First-principles data

In at the Σ11 (332)[1-10] symmetric tilt grain boundary in fcc Cu, most stable site, one solute atom per 1.20 nm² by DFT-r2SCAN -> r_min(In–Cu) measured from the solute 2.60 angstrom, Bader charge on the In solute atom 0.44 e, In solute Voronoi volume 14.3 Å³